DFT results

Crystal, Symmetry, Case, Theory, Remark, Result
Hf2Mn3Ge, P63/mmc, "(10-10) surface, 12.8 Å film", HSE06, doubtful: the result may owe much to the strain of another method's geometry, work function φ 4.1 eV
Ca3 Pt1 Zn3, P-1, "Hg(Zn) defect (9-fold site), substituted fraction x = 1/12", r2SCAN+SOC, -, average DOS within approximately ±0.4 eV of the Fermi level 0.562 states/eV per atom
Cu4 Ni1 Pt4, -, "(001) film, ca. 7 Å thick, in the ordered crystal's own setting, outermost Cu sites occupied by Ag", GGA-PBEsol, -, mean nearest-neighbour distance 2.589 Å; vertical distance between the top and bottom atoms 6.052 Å; substituent–host nearest-neighbor distance in the film 2.673 Å
S2 Ti1, C2/m, "sheet, N = 2 layers", LDA, -, energy of cleavage 0.4 J m-2